First-principles data

## Ca3O8V2 (R-3m, no. 166)
r2SCAN+rVV10 results
density: 3.55 g/cc
formation energy with respect to competing phases: -9 meV/atom
cohesive energy (E_coh): 6.15 eV per atom
measured: Ca3O8V2 (R3c): density 3.177 g/cm³ (X-ray density)

## Ge2O7Sc2 (Fd-3m, no. 227)
r2SCAN results
density: 5.19 g/cc
formation energy with respect to competing phases: -10 meV/atom
cohesive energy (E_coh): 5.99 eV per atom

## Ba2BiTaO6 (R-3)
r2SCAN+rVV10 results
density: 8.07 g/cc
formation energy with respect to competing phases: 4 meV/atom
cohesive energy (E_coh): 6.05 eV per atom

## Bi15AuO8F32 (P1)
r2SCAN+rVV10 results
density: 8.74 g/cc
cohesive energy (E_coh): 3.97 eV per atom

## AgAu2O12V3 (C2/c, no. 15)
r2SCAN results
density: 5.08 g/cc
formation energy with respect to competing phases: 77 meV/atom
cohesive energy (E_coh): 4.66 eV per atom

## Bi6C20In8Pb5SnTeTi8Zr28 (Cm, no. 8)
r2SCAN results
density: 7.46 g/cc
formation energy with respect to competing phases: 58 meV/atom
cohesive energy (E_coh): 5.97 eV per atom
density of states at the Fermi level: 0.26 per eV per atom

## IO47Ru11Tl (P1, no. 1)
optB86b-vdW results
density: 3.80 g/cc
formation energy with respect to competing phases: 38 meV/atom

## alpha-Bi2O3 (P2_1/c, no. 14)
r2SCAN results
density: 9.27 g/cc
formation energy with respect to competing phases: -44 meV/atom
cohesive energy (E_coh): 3.90 eV per atom
measured: density 9.371 g/cm³ (α (bismite), 298 K, X-ray density), cohesive energy 1735.6 kJ/mol (298 K, standard enthalpy of atomisation)